Computed values

[Stillinger-Weber (force field)] Cd2SSe (R3m), +1.5% equibiaxial strain in (0001), other strain components zero (remark: without LO-TO splitting): highest zone-center phonon = 354 cm⁻¹